Si(110), with one H on each top Si atom, etch step Br2(g) → Br (held as an anion, near the surface but with no covalent bond to it) + Br (on a further Si and its neighbour Si), with the surface's Si-Si parted (the first reaction of Br2 near the Si-Si chain bond of (*Si)(*SiH)2SiBr), 1.25 nm² cell by HSE06-D3(BJ)//r2SCAN+rVV10 with a ωB97M-V cluster correction (remark: r2SCAN+rVV10 missed its lab check on barriers; a lower path may exist; another bond may react more easily) -> Ea (from the adsorbed state) 1.33 eV, ΔETS vs. isolated reactants 0.99 eV, Ea,rev 0.63 eV, ΔE‡_overall (maximum of Ej − Ei with state j after state i) 1.33 eV
surface Ni(CH2CHCH2)2 splitting into Ni(CH2CHCH2) and CH2CHCH2, all adsorbed, on Al/Ni-terminated NiAl(110) precovered with 5.3 C2H5 per nm², periodic surface cell of 0.94 square nanometres by RPBE//rev-vdW-DF2 (remark: the layer has a lower arrangement that the search missed; the layer rearranges into a higher form than its reference, and a lower one may exist; it binds differently on the clean surface) -> change in transition-state energy from the clean surface, with both energies relative to the gas 3.12 eV
H3PO4-promoted Si–O hydrolysis in water of Si(CH3)2(OH)-OH (a cluster model of low-k organosilicate glass), reactants plus 3 explicit H2O, etchant conc. 1 M, direct non-adduct route by B3LYP-D4/C-PCM (remark: this method missed its lab check) -> free energy difference at 25 °C between the two points that fix the ωB97M-V barrier (upper minus lower) 85.7 kJ/mol
interstitial In near the interface of amorphous Al2O3 on amorphous InGa3Zn2O8, 1.7 Å into the amorphous InGa3Zn2O8 from interface 1, bonded to 5 O at charge +3, bonded to 3 O + 1 Zn at charge +1 by HISS (remark: one site in one model; a metastable level in HSE06; the glass itself may hold the carrier; includes a wider rearrangement of the stack; not converged with the cell's size; the same calculation in HSE06 missed its lab check) -> E(+3/+2) − EV, with EV of amorphous InGa3Zn2O8 3.75 eV, E(+2/+1) − EV, with EV of amorphous InGa3Zn2O8 2.84 eV